Computed values

| Crystal | Case | Method | Remark | Transition level above valence band of amorphous ZrO2 (+2/+1) [eV] |
|---|---|---|---|---|
| an O vacancy with added 2 H near the interface of amorphous ZrO2 on amorphous Al2O3 | 0.1 Å into the amorphous Al2O3 from interface 1 | TASK | one site in one model; a metastable level in HSE06; the glass itself may hold the carrier; the same calculation in HSE06 missed its lab check | 3.99 |